compound, space group, theory, other spins edge below the valence band top [eV], other spins edge above the conduction band bottom [eV]
CaTi3O(PO4)3, P2_1/m, r²SCAN+U, 0.13, 0.59
tetragonal spinel FeCr2O4, -, r²SCAN+U, 1.33, 0.18
Mg2Mn3O8, R3m, r²SCAN+U, 0.32, 0.60
EuV2PoO8, I-4m2, r2SCAN meta-GGA, 3.29, 0.24
Na2Ni(PO4)F, P21/c, r²SCAN+U, 0.24, 0.73
K3IrF7, Cm, r2SCAN meta-GGA, 0.27, 2.51
ZnFe2O4, R3m, r²SCAN+U, 0.14, 0.41
Na2CoSi4O10, P-1, r²SCAN+U, 0.28, 0.05
Rb5N2I4, P2/m, r²SCAN+rVV10, 3.43, 0.24
Rb2KNpCl6, P2_1/c, r²SCAN+U, 2.45, 0.78
La2ZnIrO6, P2_1/c, r2SCAN meta-GGA, 0.09, 2.11
ordered ZnW0.5Mo0.5O3, P2_1/c, r²SCAN+U, 2.02, 0.60
RbK2PuF6, P21/c, r²SCAN+U, 4.49, 0.14
MnVP2O7, C2, r²SCAN+U, 1.81, 0.13
CoCr2GeO6, R3, r²SCAN+U, 0.48, 0.79
KCr2Cl6, P-31m, r²SCAN+U+rVV10, 2.79, 2.16